DFT results

LaSi₂NbO₈ (space group I-4m2, No. 119), (100)-oriented surface, 6.9 Å thick / optB88-vdW / theoretical E_g^dir: 2.580 eV
ordered Zr₀.₅Ti₀.₅N (space group P4/mmm, No. 123), (110)-oriented surface, 8.9 Å thick / DFT-PBEsol / mean density of states in a window of roughly ±0.2 eV centred on E_F: 0.497 states/eV per atom
InGaAlN₃ (space group Cm, No. 8), (010)-oriented surface, 8.1 Å thick / DFT-PBE / E_vac − E_CBM: 4.23 eV
InAlBAs₃ (space group P3m1, No. 156), (11-20)-oriented surface, 5.9 Å thick / DFT-PBE / E_vac − E_CBM: 4.31 eV
In2PAs (space group R3m), (11-20) surface, 4.2 Å film / DFT (LDA) / E_vac − E_CBM: 3.67 eV
wurtzite AlN (space group P63mc) / DFT-PBE / ΔE_f: -1.37 eV atom⁻¹ [lab value: formation enthalpy = -318.4 kJ/mol, or -1.65 eV/atom (wurtzite, 300 K)]
TaW3Si8 (space group P4/mmm), neutral C interstitial, 24-atom cell, from the pure elements / DFT-PBEsol / formation energy E_f: 3.81 eV
InAlPAs (space group R3m, No. 160), neutral Va_As defect (next to 3 Al and 1 In), periodic cell with 32 atoms / r2SCAN+D3(BJ)-ATM (remark: doubtful) / total spin moment m_s of the cell: 0.926 μ_B
ordered In₀.₅Ga₀.₅Se (space group R3m, No. 160) / r2SCAN+rVV10 (remark: doubtful: it includes the strain energy of another functional's geometry) / ΔE_f: -0.63 eV atom⁻¹
ordered NbAs₀.₅P₀.₅ (space group Imm2, No. 44), (100)-oriented surface, 10.2 Å thick / revPBE / work function φ: 4.45 eV
YScN₂ (space group C2/m, No. 12), neutral Va_N defect (next to 2 Sc and 4 Y), supercell size: 32 atoms, reference: pure elements / DFT-PBE / formation energy E_f: 3.12 eV
SnGeSi (space group C2/m, No. 12) / DFT-PBEsol / lattice parameter a: 13.79 Å / unit-cell edge length b: 4.118 Å / length of lattice vector c: 5.892 Å / ρ: 4.809 g/cm³ / mean NN distance: 2.463 Å / β (conventional cell): 115.1 °